{"formula": "orthorhombic Ti3SnO8", "sg": "Immm", "xc": "HSE12s", "remark": "doubtful: the cell and its end members may not have kept one structure", "energy relative to the composition-weighted average of SnO2 and TiO2 in their P42/mnm forms [meV per atom]": 26.09}